Formula & Symmetry & Functional & Hyperbolic window width [eV] & ⟨ε2^inter⟩ (800–2500 nm) \\
\hline
Sr₂RhPdBi₄ & Amm2 & r²SCAN+rVV10 & 0.00 & 36 \\
Au2Zn8In & C2/m & r2SCAN & 0.00 & 67 \\
Ni₅PdP₂ & Immm & r2SCAN & 0.00 & 36 \\
Ni6AsP & Amm2 & r2SCAN & 0.00 & 34 \\
Ni9SnSb2 & P4/mmm & r2SCAN & 0.00 & 43 \\
ScFe₄P₂ & P4₂/mnm & r2SCAN & 0.00 & 39 \\
TaNi₂B₂ & Cmc2₁ & r2SCAN & 0.00 & 42 \\
TiCo₃B₂ & P6/mmm & r2SCAN & 0.00 & 38 \\
Sr₃Pt₃Ga₈ & Immm & r2SCAN & 0.00 & 34 \\
CuAg₄Ga₇ & P-3m1 & r2SCAN & 0.00 & 61 \\
BaCaPd & P21/m & r2SCAN & 0.00 & 31 \\
Sr₄AgIn₃ & P4/mmm & r2SCAN & 0.00 & 23 \\
Sr2Pd3Ga4Sn & P-4m2 & r2SCAN & 0.00 & 39 \\
Pt6AgZn10 & P-31m & r2SCAN & 0.00 & 53 \\
Sr₂PdAu₂ & C2/m & r2SCAN & 0.00 & 22 \\
CrAl2 & Pnma & r2SCAN & 0.00 & 47 \\
Ba₂PdGa₁₀ & I4/mmm & r2SCAN & 0.00 & 40 \\
CaIn3 & I4/mmm & r2SCAN & 0.00 & 45 \\
MgIn₂Sn & P4/mmm & r2SCAN & 0.00 & 63 \\
ScMg₂Zr₂ & I4/mmm & r2SCAN & 0.00 & 39 \\
Mg₅IrAg & P4/mmm & r2SCAN & 0.00 & 33 \\
CaAg2Zn3 & P6/mmm & r2SCAN & 0.00 & 34 \\
YPdCuSn₂ & I-4m2 & r2SCAN & 0.00 & 19 \\
MoRh₆In & P4/mmm & r2SCAN & 0.00 & 68 \\
Au5Sn2Ge2 & C2/m & r2SCAN & 0.00 & 52 \\
CaMgPtGa & Amm2 & r2SCAN & 0.00 & 46 \\
Ti₄Pt₅Al & P4/mmm & r2SCAN & 0.00 & 41 \\
Au₇In₂Bi & Cmmm & r2SCAN & 0.00 & 56 \\
GaAl2 & Fddd & r2SCAN & 0.00 & 87 \\
Ca₂LaZn₆ & P6/mmm & r2SCAN & 0.00 & 42 \\
MoRh₄ & I4/m & r2SCAN & 0.00 & 103 \\
CaPdGa11 & C2/m & r2SCAN & 0.00 & 91 \\